rhombohedral Ba<sub>2</sub>AgP in R-3m | DFT (LDA) | E<sub>f</sub> -0.59 eV atom⁻¹
Li3TaO4 in C2/m, -2% biaxial strain in the (001) plane | HSE06+BSE | E<sub>b</sub>^exc of the direct-exciton ground state 0.982 eV | 589 nm refractive index with excitonic contributions included 2.084
cubic NbCoSi in F-43m, uniaxial strain ε = +4.5% along [111] | DFT-PBEsol | strain-induced change in total energy 23.66 meV atom⁻¹ | σ<sub>uniaxial</sub> (tensile > 0) 11.67 GPa
cubic ScIn<sub>3</sub>N<sub>4</sub> in P-43m | DFT-r2SCAN | atomic volume 15.3 Å³/atom
tetragonal CsKNa<sub>2</sub>S<sub>2</sub> in P4mm | MS0 | electron band mass 0.33 mₑ
tetragonal Ni<sub>5</sub>SiAs in P4/mmm | PET-OMat-S (machine-learned potential) | atomic volume 11.9 Å³/atom
Heusler Fe<sub>2</sub>GaV, -1.5% (001) biaxial strain | DFT-HSE06 | lowest q = 0 optical phonon frequency ν<sub>opt</sub> (minus sign if imaginary) 225.5 cm-1
V4ReCu3As4 in I4mm | PET-MAD-S 1.6 (machine-learned potential) | E<sub>f</sub> -0.25 eV atom⁻¹
trigonal GaAl<sub>2</sub>Sb<sub>3</sub> in P3m1, at p = 8 GPa | DFT-r2SCAN | volumetric change -10.68 %
orthorhombic BeHgZnSe<sub>3</sub> in Imm2 | DFT (LDA) | E<sub>f</sub> -0.51 eV atom⁻¹
tetragonal Rh<sub>3</sub>Pt<sub>3</sub>Au<sub>2</sub>Zn<sub>4</sub> in I4/mmm, uniaxial strain ε = -0.8% along [001] | r2SCAN-L | electronic DOS in a window of about ±0.4 eV centered on the Fermi energy 0.673 states/eV per atom
orthorhombic TaRuAgNi in Pmmm | DFT-r2SCAN | E<sub>f</sub> -0.01 eV atom⁻¹
monoclinic Cs<sub>2</sub>Cd<sub>2</sub>SPo<sub>2</sub> in C2/m | DFT-HSE06 | theoretical E<sub>gap</sub> 1.74 eV
TaTiN2 in Pmma | DFT-r2SCAN | atomic volume 10.3 Å³/atom
cubic zinc monoselenide, uniaxial strain ε = +2.25% along [110] | DFT-PBEsol (remark: doubtful) | static ε<sub>r</sub> 10.5; vs measured: unstrained ZnSe (F-43m): static permittivity 9.2 (300 K)
monoclinic HfPbGe<sub>2</sub>O<sub>8</sub> in P2/m | PET-OMat-S (machine-learned potential) | incompressibility 175 GPa